Relaxed structures from a DFT study of F on C's site next to Ge on Si's site in SiC (P63mc)

They can include metastable forms and reference structures, such as a clean host or a free molecule. Learned potentials proposed many of the starting structures, and made any amorphous part.

A periodic cell (C199FGeSi199, charge +3), relaxed in r2SCAN:
400
Lattice="15.3894 0 0 -7.6947 13.3276 0 0 0 20.1543" pbc="T T T"
Si 7.694 7.997 -0.002
C 0 -0.001 1.887
C 6.156 0 1.888
C 9.233 0 1.888
C 1.54 2.666 1.887
C 4.619 2.667 1.886
C 7.694 2.667 1.888
C 10.77 2.667 1.886
C 13.849 2.666 1.887
C -3.08 5.333 1.886
C 0 5.334 1.886
C 3.079 5.333 1.886
C 6.156 5.332 1.889
C 9.233 5.332 1.889
C -4.618 7.997 1.889
C -1.541 7.999 1.886
C 1.541 7.999 1.886
C 4.617 7.997 1.889
C 7.694 7.997 1.889
C -6.156 10.663 1.889
C -3.079 10.663 1.888
C 0 10.663 1.888
C 3.078 10.663 1.888
C 6.156 10.663 1.889
C -4.617 13.326 1.886
C 4.616 13.326 1.886
Si 0 1.774 2.499
Si 3.085 1.774 2.5
Si 6.158 1.776 2.512
Si 9.231 1.776 2.512
Si 12.304 1.774 2.5
Si -1.543 4.446 2.499
Si 1.542 4.446 2.499
Si 4.619 4.444 2.512
Si 7.694 4.443 2.514
Si 10.77 4.444 2.512
Si -3.08 7.111 2.512
Si 0 7.118 2.5
Si 3.079 7.111 2.512
Si 6.156 7.109 2.515
Si 9.233 7.109 2.515
Si -4.617 9.774 2.515
Si -1.54 9.777 2.513
Si 1.539 9.777 2.513
Si 4.617 9.774 2.515
Si 7.694 9.773 2.515
Si -6.155 12.437 2.512
Si -3.076 12.438 2.513
Si 0 12.439 2.514
Si 3.076 12.438 2.513
Si 6.155 12.437 2.512
C 0 1.777 4.409
C 3.091 1.77 4.405
C 6.158 1.776 4.412
C 9.231 1.776 4.412
C 12.298 1.77 4.405
C -1.541 4.445 4.408
C 1.54 4.445 4.408
C 4.617 4.443 4.414
C 7.694 4.443 4.414
C 10.772 4.443 4.414
C -3.078 7.109 4.414
C 0 7.127 4.402
C 3.078 7.109 4.414
C 6.156 7.109 4.414
C 9.233 7.109 4.414
C -4.617 9.775 4.414
C -1.54 9.777 4.413
C 1.539 9.777 4.413
C 4.617 9.775 4.414
C 7.694 9.774 4.414
C -6.156 12.44 4.415
C -3.076 12.439 4.413
C 0 12.439 4.413
C 3.076 12.439 4.413
C 6.155 12.44 4.415
Si 6.158 -0.001 5.031
Si 9.231 -0.001 5.031
Si 1.56 2.656 4.969
Si 4.628 2.667 5.026
Si 7.694 2.667 5.03
Si 10.761 2.667 5.026
Si 13.829 2.656 4.969
Si 3.086 5.336 5.026
Si 6.159 5.334 5.031
Si 9.23 5.334 5.031
Si 12.303 5.336 5.026
Si 0 5.36 4.969
Si -1.545 8.007 5.028
Si 1.545 8.007 5.028
Si 4.62 7.999 5.032
Si 7.694 7.997 5.033
Si 10.769 7.999 5.032
Si -3.079 10.662 5.031
Si 0 10.664 5.031
Si 3.078 10.662 5.031
Si 6.156 10.659 5.032
Si 9.233 10.659 5.032
Si -4.612 13.319 5.027
Si 4.611 13.319 5.027
Si 7.694 13.32 5.025
C 0 0.002 6.932
C 6.158 -0.001 6.925
C 9.231 -0.001 6.925
C 1.606 2.63 6.909
C 13.783 2.63 6.909
C 4.628 2.663 6.925
C 7.694 2.664 6.925
C 10.761 2.663 6.925
C -3.079 5.331 6.931
C 3.079 5.331 6.931
C 6.156 5.332 6.927
C 9.232 5.332 6.927
C 0 5.412 6.902
C -4.618 7.998 6.927
C -1.543 8.007 6.925
C 1.542 8.007 6.925
C 4.617 7.998 6.927
C 7.694 7.998 6.926
C -6.156 10.663 6.927
C -3.077 10.663 6.925
C 0 10.664 6.925
C 3.077 10.663 6.925
C 6.156 10.663 6.927
C -4.61 13.321 6.926
C 4.61 13.321 6.926
Ge 0 3.56 7.224
Si 1.552 0.859 7.538
Si 13.837 0.859 7.538
Si 3.115 3.56 7.539
Si 6.166 3.557 7.55
Si 9.223 3.557 7.55
Si 12.274 3.56 7.539
Si -1.562 6.247 7.544
Si 1.562 6.247 7.544
Si 4.626 0.884 7.551
Si 7.694 0.888 7.554
Si 10.763 0.884 7.551
Si 4.627 6.226 7.555
Si 7.694 6.224 7.555
Si 10.762 6.226 7.555
Si -3.084 8.892 7.552
Si 0 8.894 7.553
Si 3.084 8.892 7.552
Si 6.158 8.885 7.555
Si 9.231 8.885 7.555
Si -4.614 11.542 7.55
Si 4.614 11.542 7.55
Si 7.694 11.541 7.555
Si -1.538 11.55 7.554
Si 1.538 11.55 7.554
C 1.53 0.892 9.446
C 13.859 0.892 9.446
C 3.086 3.561 9.447
C 6.162 3.56 9.449
C 9.226 3.56 9.45
C 12.303 3.561 9.447
C -1.541 6.214 9.449
C 1.541 6.215 9.449
C -4.619 11.546 9.45
C 4.619 11.546 9.45
C 4.622 0.887 9.453
C 7.694 0.889 9.453
C 10.767 0.887 9.453
C 4.616 6.22 9.453
C 7.694 6.222 9.452
C 10.773 6.22 9.453
C -3.082 8.886 9.451
C 0 8.885 9.452
C 3.082 8.886 9.451
C 6.157 8.886 9.452
C 9.232 8.886 9.452
C -1.539 11.549 9.453
C 1.538 11.549 9.453
C 7.694 11.556 9.454
F 0 3.769 9.584
Si 4.667 2.652 10.088
Si 7.694 2.661 10.082
Si 10.722 2.652 10.088
Si 3.094 5.347 10.095
Si 6.161 5.337 10.082
Si 9.228 5.337 10.082
Si 12.295 5.347 10.095
Si -1.546 8.026 10.085
Si 1.545 8.026 10.085
Si 4.622 8.001 10.081
Si 7.694 7.998 10.08
Si 10.767 8.001 10.081
Si -3.073 10.662 10.082
Si 0 10.667 10.08
Si 3.073 10.662 10.082
Si 6.157 10.656 10.082
Si 9.232 10.656 10.082
Si -4.58 13.296 10.089
Si -1.529 13.32 10.081
Si 1.528 13.32 10.081
Si 4.579 13.296 10.089
Si 7.694 13.309 10.098
Si 1.829 2.508 10.2
Si 13.559 2.507 10.2
Si 0 5.531 10.152
C 6.157 -0.001 11.967
C 9.232 -0.001 11.967
C -1.537 2.668 11.976
C 1.537 2.668 11.976
C 4.622 2.665 11.969
C 7.694 2.666 11.967
C 10.767 2.665 11.969
C 0 5.328 11.97
C 3.081 5.332 11.968
C 6.157 5.332 11.966
C 9.232 5.332 11.966
C 12.307 5.332 11.968
C -4.618 7.997 11.966
C -1.54 7.997 11.967
C 1.54 7.997 11.967
C 4.618 7.997 11.966
C 7.694 7.997 11.966
C -6.156 10.661 11.966
C -3.078 10.661 11.966
C 0 10.661 11.967
C 3.078 10.661 11.966
C 6.155 10.661 11.966
C -4.614 13.325 11.969
C 4.614 13.325 11.969
C 7.694 13.324 11.968
Si 0 1.752 12.612
Si 3.115 1.756 12.632
Si 6.166 1.772 12.608
Si 9.223 1.772 12.608
Si 12.274 1.756 12.632
Si 4.628 4.446 12.608
Si 7.694 4.444 12.604
Si 10.761 4.446 12.608
Si -1.557 4.459 12.612
Si 1.556 4.459 12.612
Si -3.085 7.117 12.607
Si 0 7.135 12.62
Si 3.084 7.117 12.607
Si 6.158 7.11 12.603
Si 9.231 7.11 12.603
Si -4.617 9.773 12.603
Si -1.539 9.779 12.605
Si 1.539 9.779 12.605
Si 4.617 9.773 12.603
Si 7.694 9.77 12.604
Si -6.152 12.427 12.609
Si -3.068 12.431 12.607
Si 0 12.437 12.605
Si 3.068 12.431 12.607
Si 6.151 12.427 12.609
C 0 1.778 14.488
C 3.078 1.777 14.502
C 6.156 1.776 14.495
C 9.233 1.776 14.495
C 12.311 1.777 14.502
C -1.539 4.442 14.49
C 1.538 4.443 14.49
C 4.617 4.443 14.494
C 7.694 4.442 14.493
C 10.772 4.443 14.494
C -3.079 7.108 14.493
C 0 7.108 14.497
C 3.078 7.108 14.493
C 6.156 7.108 14.493
C 9.233 7.108 14.493
C -4.617 9.774 14.493
C -1.539 9.773 14.494
C 1.539 9.773 14.494
C 4.617 9.774 14.493
C 7.694 9.774 14.493
C -6.156 12.439 14.494
C -3.078 12.439 14.495
C 0 12.439 14.494
C 3.077 12.439 14.495
C 6.155 12.439 14.494
Si -1.539 2.667 15.125
Si 1.539 2.667 15.125
Si 4.624 2.669 15.126
Si 7.694 2.667 15.123
Si 10.765 2.669 15.126
Si 0 5.333 15.124
Si 3.082 5.334 15.123
Si 6.158 5.334 15.122
Si 9.231 5.334 15.122
Si 12.306 5.334 15.123
Si -1.543 8 15.124
Si 1.542 8 15.124
Si 4.619 7.998 15.121
Si 7.694 7.997 15.121
Si 10.769 7.998 15.121
Si -3.079 10.66 15.122
Si 0 10.662 15.122
Si 3.078 10.66 15.122
Si 6.156 10.658 15.122
Si 9.233 10.658 15.122
Si -4.616 13.32 15.126
Si -1.538 13.326 15.123
Si 1.537 13.326 15.123
Si 4.615 13.32 15.126
Si 7.694 13.323 15.123
C 0 0.001 17.004
C 3.078 0 17.007
C 6.156 0 17.006
C 9.233 0 17.006
C 12.311 0 17.007
C -1.539 2.666 17.004
C 1.538 2.666 17.004
C 4.617 2.666 17.007
C 7.694 2.666 17.006
C 10.772 2.666 17.007
C -3.078 5.331 17.004
C 0 5.331 17.004
C 3.077 5.331 17.004
C 6.156 5.331 17.005
C 9.233 5.331 17.005
C -4.617 7.997 17.005
C -1.539 7.997 17.006
C 1.539 7.997 17.006
C 4.617 7.997 17.005
C 7.694 7.997 17.006
C -6.156 10.662 17.005
C -3.078 10.662 17.006
C 0 10.662 17.006
C 3.078 10.662 17.006
C 6.155 10.662 17.005
Si 1.539 0.887 17.637
Si 4.618 0.888 17.638
Si 7.694 0.889 17.638
Si 10.771 0.888 17.638
Si 13.85 0.887 17.637
Si 0 3.555 17.637
Si 3.079 3.555 17.636
Si 6.157 3.556 17.638
Si 9.232 3.556 17.638
Si 12.31 3.555 17.636
Si -1.54 6.221 17.636
Si 1.54 6.221 17.636
Si 4.618 6.221 17.637
Si 7.694 6.221 17.637
Si 10.771 6.221 17.637
Si -3.079 8.886 17.637
Si 0 8.887 17.637
Si 3.079 8.886 17.637
Si 6.156 8.885 17.637
Si 9.233 8.885 17.637
Si -4.617 11.549 17.638
Si 4.616 11.549 17.638
Si 7.694 11.549 17.637
Si -1.539 11.55 17.638
Si 1.539 11.55 17.638
C 1.539 0.889 19.53
C 4.617 0.889 19.531
C 7.694 0.889 19.531
C 10.772 0.889 19.531
C 13.85 0.889 19.53
C 0 3.555 19.53
C 3.078 3.555 19.529
C 6.156 3.555 19.531
C 9.233 3.555 19.531
C 12.311 3.555 19.529
C -1.54 6.22 19.529
C 1.539 6.22 19.529
C 4.617 6.22 19.53
C 7.694 6.22 19.531
C 10.772 6.22 19.53
C -3.079 8.886 19.53
C 0 8.886 19.53
C 3.078 8.886 19.53
C 6.156 8.886 19.531
C 9.233 8.886 19.531
C -4.617 11.55 19.53
C -1.539 11.551 19.531
C 1.539 11.551 19.531
C 4.617 11.55 19.531
C 7.694 11.551 19.53
Si 1.54 2.665 20.146
Si 4.619 2.666 20.149
Si 10.77 2.666 20.149
Si 13.849 2.665 20.146
Si -3.08 5.333 20.148
Si 0 5.333 20.146
Si 3.079 5.333 20.148
Si -1.54 7.999 20.149
Si 1.54 7.999 20.149
Si -7.695 13.326 20.148
Si -4.616 13.326 20.149
Si 4.616 13.326 20.149
Si 6.156 0 20.152
Si 9.233 0 20.152
Si 7.694 2.666 20.152
Si 6.156 5.332 20.152
Si 9.233 5.332 20.152
Si -4.618 7.998 20.152
Si 4.617 7.998 20.152
Si -6.156 10.662 20.152
Si -3.078 10.662 20.152
Si 0 10.663 20.152
Si 3.077 10.662 20.152
Si 6.155 10.662 20.152

A periodic cell (C199FGeSi199, charge +1), relaxed in r2SCAN:
400
Lattice="15.3894 0 0 -7.6947 13.3276 0 0 0 20.1543" pbc="T T T"
Si 6.154 0.002 -0.002
Si 9.231 10.664 -0.001
C -0.002 0.002 1.89
C 3.075 0.003 1.889
C 6.152 0.005 1.889
C 9.233 0.001 1.888
C 12.311 0.001 1.889
C 1.534 2.656 1.867
C 4.613 2.67 1.892
C 7.694 2.665 1.888
C 10.772 2.666 1.888
C 13.849 2.666 1.886
C -0.021 5.338 1.865
C 3.065 5.338 1.885
C 6.151 5.331 1.892
C 9.229 5.332 1.887
C 12.302 5.334 1.884
C -1.548 8.002 1.883
C 1.523 8.011 1.867
C 4.621 8.006 1.87
C 7.69 7.998 1.889
C 10.766 7.999 1.888
C -3.083 10.666 1.888
C -0.008 10.669 1.885
C 3.076 10.665 1.885
C 6.154 10.664 1.888
C 9.23 10.664 1.89
Si -0.003 1.777 2.516
Si 3.074 1.778 2.514
Si 6.156 1.78 2.519
Si 9.235 1.777 2.517
Si 12.31 1.777 2.517
Si -1.555 4.443 2.506
Si 1.5 4.429 2.454
Si 4.615 4.444 2.499
Si 7.695 4.44 2.516
Si 10.766 4.442 2.515
Si -3.086 7.111 2.515
Si -0.012 7.115 2.499
Si 3.07 7.146 2.459
Si 6.153 7.111 2.515
Si 9.229 7.109 2.518
Si -4.621 9.776 2.518
Si -1.546 9.78 2.515
Si 1.531 9.787 2.506
Si 4.616 9.779 2.514
Si 7.692 9.775 2.519
Si -6.158 12.441 2.519
Si -3.081 12.443 2.518
Si -0.003 12.446 2.516
Si 3.078 12.441 2.517
Si 6.155 12.44 2.52
C 1.487 4.433 4.338
C 3.06 7.154 4.347
C 0.009 1.786 4.42
C 3.078 1.785 4.415
C 6.153 1.789 4.417
C 9.238 1.774 4.413
C 12.316 1.776 4.415
C -1.558 4.443 4.404
C 7.69 4.436 4.408
C 10.765 4.44 4.411
C 4.583 4.462 4.443
C -3.087 7.111 4.413
C -0.014 7.116 4.402
C 6.149 7.104 4.415
C 9.227 7.106 4.415
C -4.621 9.776 4.415
C -1.546 9.781 4.413
C 1.53 9.79 4.405
C 4.614 9.77 4.413
C 7.692 9.772 4.416
C -6.155 12.442 4.416
C -3.08 12.446 4.416
C -0.002 12.449 4.412
C 3.081 12.438 4.414
C 6.159 12.439 4.417
Si 3.004 5.372 4.713
Si 0.004 0.004 5.039
Si 3.077 0.003 5.039
Si 6.154 0.005 5.039
Si 9.238 -0.001 5.037
Si 12.315 -0.001 5.038
Si -1.537 2.667 5.037
Si 1.55 2.679 5.032
Si 4.612 2.662 5.048
Si 7.703 2.661 5.038
Si 10.776 2.663 5.037
Si -0.04 5.34 5.008
Si 6.167 5.332 5.042
Si 9.23 5.329 5.038
Si 12.295 5.333 5.032
Si -1.556 8.007 5.033
Si 1.512 8.025 5.009
Si 4.612 7.991 5.03
Si 7.691 7.995 5.04
Si 10.763 7.999 5.038
Si -3.085 10.668 5.038
Si -0.01 10.676 5.033
Si 3.078 10.663 5.036
Si 6.155 10.66 5.039
Si 9.23 10.664 5.038
F 2.447 5.635 6.39
C 0.014 0.017 6.929
C 3.084 0.011 6.93
C 4.671 2.639 6.935
C 7.733 2.639 6.927
C -1.52 2.672 6.927
C 1.599 2.749 6.933
C 10.79 2.659 6.926
C -0.068 5.344 6.916
C 6.253 5.268 6.912
C 9.249 5.323 6.928
C 12.292 5.33 6.923
C -1.559 8.008 6.926
C 1.5 8.043 6.914
C 4.575 7.959 6.913
C 7.687 7.985 6.93
C 10.762 7.999 6.928
C 6.152 10.649 6.928
C -3.085 10.67 6.928
C -0.008 10.68 6.923
C 3.078 10.653 6.926
C 9.231 10.664 6.928
C -1.527 13.323 6.928
C 1.553 13.317 6.927
C 4.627 13.324 6.928
Si 1.561 0.916 7.563
Si 4.635 0.87 7.568
Si 7.714 0.872 7.562
Si 10.783 0.883 7.559
Si 13.858 0.892 7.559
Si 6.217 3.519 7.565
Si 9.255 3.546 7.561
Si 0.011 3.569 7.566
Si 12.319 3.553 7.559
Ge 4.625 6.051 7.636
Si -1.595 6.232 7.561
Si 7.721 6.209 7.567
Si 10.766 6.221 7.56
Si 1.307 6.352 7.575
Si -3.096 8.895 7.559
Si -0.037 8.924 7.56
Si 3.073 8.88 7.562
Si 6.14 8.855 7.561
Si 9.224 8.886 7.561
Si 1.544 11.548 7.559
Si 4.619 11.545 7.558
Si -4.623 11.556 7.561
Si -1.544 11.555 7.56
Si 7.696 11.552 7.56
Si 3.21 3.522 7.662
C 1.552 6.211 9.413
C 1.545 0.894 9.455
C 4.627 0.883 9.461
C 7.704 0.882 9.457
C 10.779 0.885 9.454
C 13.855 0.889 9.453
C 3.099 3.534 9.516
C 6.171 3.546 9.463
C 9.244 3.55 9.456
C 0.01 3.553 9.457
C 12.319 3.554 9.454
C -1.541 6.221 9.454
C 7.704 6.213 9.462
C 10.775 6.219 9.455
C -3.081 8.887 9.454
C -0.002 8.885 9.453
C 3.084 8.877 9.455
C 6.153 8.876 9.455
C 9.231 8.884 9.455
C -1.537 11.548 9.455
C 1.543 11.545 9.454
C 4.619 11.547 9.453
C -4.618 11.553 9.455
C 7.695 11.55 9.454
C 4.643 6.209 9.578
Si 0.003 -0.001 10.077
Si 3.083 -0.001 10.083
Si 4.646 2.649 10.109
Si -1.536 2.662 10.08
Si 1.54 2.657 10.099
Si 7.711 2.657 10.086
Si 10.78 2.661 10.08
Si -0.007 5.322 10.079
Si 3.093 5.32 10.11
Si 6.185 5.317 10.119
Si 9.242 5.326 10.084
Si 12.309 5.329 10.082
Si -1.544 8 10.081
Si 1.545 8.007 10.077
Si 4.625 7.999 10.105
Si 7.696 7.992 10.082
Si 10.77 7.997 10.08
Si -6.156 10.661 10.079
Si -3.079 10.663 10.08
Si 0.002 10.664 10.081
Si 3.083 10.66 10.079
Si 6.157 10.658 10.077
Si -1.529 13.322 10.084
Si 1.547 13.323 10.081
Si 4.622 13.325 10.078
C 0.004 -0.001 11.966
C 3.081 0 11.969
C -1.535 2.664 11.967
C 1.539 2.663 11.979
C 4.628 2.66 11.986
C 7.704 2.66 11.974
C 10.778 2.663 11.968
C -3.076 5.33 11.967
C 0.005 5.332 11.962
C 3.07 5.329 11.985
C 6.17 5.321 11.995
C 9.239 5.327 11.972
C -4.617 7.996 11.967
C -1.539 7.997 11.966
C 1.54 7.99 11.961
C 4.618 8 11.986
C 7.696 7.994 11.97
C -6.155 10.661 11.967
C -3.077 10.662 11.967
C 0.002 10.66 11.967
C 3.081 10.659 11.967
C 6.158 10.659 11.966
C -1.534 13.325 11.971
C 1.544 13.324 11.968
C 4.621 13.325 11.966
Si 0 1.773 12.603
Si 3.082 1.774 12.606
Si 6.167 1.772 12.61
Si 9.241 1.772 12.601
Si 12.315 1.774 12.598
Si -1.539 4.441 12.597
Si 1.536 4.439 12.61
Si 4.622 4.439 12.611
Si 7.706 4.435 12.614
Si 10.776 4.439 12.601
Si -3.079 7.108 12.598
Si -0.001 7.109 12.597
Si 3.079 7.109 12.607
Si 6.16 7.106 12.609
Si 9.235 7.106 12.6
Si -4.616 9.773 12.599
Si -1.539 9.774 12.598
Si 1.541 9.773 12.596
Si 4.62 9.776 12.606
Si 7.696 9.772 12.599
Si -6.154 12.438 12.599
Si -3.075 12.438 12.6
Si 0.005 12.437 12.601
Si 3.082 12.437 12.598
Si 6.159 12.437 12.597
C 0 1.775 14.495
C 3.079 1.776 14.498
C 6.16 1.775 14.501
C 9.237 1.775 14.495
C 12.313 1.776 14.492
C -1.538 4.442 14.49
C 1.536 4.441 14.499
C 4.617 4.442 14.501
C 7.7 4.438 14.504
C 10.774 4.441 14.494
C -3.078 7.108 14.492
C 0 7.108 14.49
C 3.077 7.109 14.498
C 6.157 7.107 14.5
C 9.234 7.106 14.495
C -4.617 9.773 14.493
C -1.539 9.774 14.491
C 1.54 9.772 14.49
C 4.618 9.775 14.498
C 7.696 9.773 14.494
C -6.155 12.439 14.493
C -3.076 12.439 14.494
C 0.002 12.438 14.494
C 3.08 12.438 14.492
C 6.157 12.438 14.491
Si 12.313 -0.001 15.115
Si -1.539 2.664 15.115
Si 1.538 2.663 15.118
Si 4.619 2.664 15.12
Si 7.699 2.663 15.123
Si 10.775 2.664 15.117
Si -3.078 5.331 15.114
Si -0.002 5.331 15.116
Si 3.077 5.331 15.119
Si 6.159 5.33 15.12
Si 9.237 5.33 15.12
Si -4.617 7.997 15.116
Si -1.54 7.997 15.113
Si 1.538 7.997 15.116
Si 4.618 7.998 15.118
Si 7.697 7.996 15.118
Si -6.155 10.662 15.116
Si -3.078 10.662 15.116
Si 0 10.662 15.114
Si 3.079 10.663 15.116
Si 6.158 10.663 15.117
Si -7.694 13.326 15.116
Si -4.616 13.326 15.117
Si -1.537 13.326 15.119
Si 1.541 13.326 15.117
C -0.001 -0.001 17.004
C 3.078 0 17.005
C 6.155 0 17.007
C 9.234 0 17.006
C 12.311 0 17.004
C -1.541 2.666 17.003
C 1.538 2.665 17.005
C 4.617 2.665 17.008
C 7.696 2.665 17.01
C 10.773 2.665 17.006
C -0.003 5.333 17.003
C 3.076 5.332 17.006
C 6.156 5.331 17.008
C 9.234 5.331 17.008
C 12.309 5.331 17.003
C -4.618 7.997 17.004
C -1.542 7.998 17
C 1.536 7.998 17.003
C 4.616 7.997 17.006
C 7.695 7.997 17.006
C -6.156 10.663 17.005
C -3.079 10.663 17.004
C -0.001 10.664 17.003
C 3.077 10.663 17.004
C 6.156 10.663 17.005
Si 1.538 0.886 17.631
Si 4.616 0.888 17.635
Si 7.695 0.888 17.636
Si 10.773 0.888 17.635
Si 13.85 0.888 17.633
Si -0.003 3.554 17.63
Si 3.077 3.554 17.632
Si 6.156 3.554 17.636
Si 9.234 3.554 17.637
Si 12.31 3.555 17.633
Si -1.544 6.222 17.629
Si 1.536 6.221 17.629
Si 4.617 6.22 17.632
Si 7.694 6.22 17.636
Si 10.771 6.221 17.634
Si -3.081 8.887 17.632
Si -0.005 8.888 17.629
Si 3.076 8.887 17.63
Si 6.157 8.887 17.632
Si 9.233 8.886 17.635
Si -4.618 11.551 17.635
Si -1.541 11.551 17.634
Si 1.538 11.551 17.633
Si 4.616 11.551 17.633
Si 7.694 11.551 17.635
C 1.537 0.885 19.525
C 4.614 0.891 19.533
C 7.693 0.889 19.532
C 10.772 0.889 19.531
C 13.849 0.889 19.53
C -0.004 3.555 19.524
C 3.075 3.555 19.528
C 6.154 3.555 19.533
C 9.232 3.555 19.532
C 12.31 3.556 19.53
C -1.548 6.225 19.522
C 1.533 6.223 19.525
C 4.615 6.221 19.528
C 7.691 6.221 19.533
C 10.768 6.222 19.529
C -3.083 8.888 19.529
C -0.008 8.89 19.523
C 3.075 8.888 19.525
C 6.157 8.889 19.526
C 9.231 8.887 19.531
C -4.62 11.552 19.531
C -1.543 11.554 19.53
C 1.536 11.552 19.529
C 4.615 11.552 19.53
C 7.693 11.552 19.531
Si 1.535 2.66 20.136
Si 4.615 2.667 20.149
Si 13.848 2.666 20.149
Si -0.012 5.336 20.133
Si 3.074 5.334 20.137
Si 6.153 5.332 20.149
Si 12.305 5.333 20.148
Si -1.546 8.001 20.146
Si 1.529 8.005 20.134
Si 4.619 8.003 20.138
Si -0.005 10.667 20.148
Si 3.076 10.665 20.148
Si 3.075 0.001 20.151
Si 9.233 0.001 20.152
Si 12.31 0.001 20.152
Si 15.387 0.001 20.152
Si 7.695 2.665 20.152
Si 10.772 2.666 20.152
Si 9.231 5.332 20.152
Si 7.693 7.999 20.152
Si 10.768 7.999 20.152
Si -3.082 10.665 20.152
Si 6.154 10.665 20.151
